Simulation summary

rev-vdW-DF2 gives CH3OH adsorbed on Pt(111) a minimum adsorbate–surface O–Pt distance of 2.31 Å, a r(C–H) within the adsorbate of 1.10 Å, a r(C–O) within the adsorbate of 1.45 Å and a r(O–H) within the adsorbate of 0.98 Å.